Calculated properties

hexagonal AlMn3 (space group P6_3/mmc) by HSE06 (remark: not the ground state) -> theoretical bandgap energy 0.00 eV
rhombohedral Al3Pu (space group R-3m), +3.6% uniaxial strain along [11-20] by HISS (remark: not the ground state) -> theoretical bandgap energy 0.00 eV
orthorhombic potassium trisulfide (space group Cmc2_1), +0.8% uniaxial strain along [100] by HSE06 -> theoretical bandgap energy 2.26 eV
orthorhombic ordered CrTeBr0.5I0.5 (space group Pmm2), spins alternating (110) planes by MS0 -> theoretical bandgap energy 0.50 eV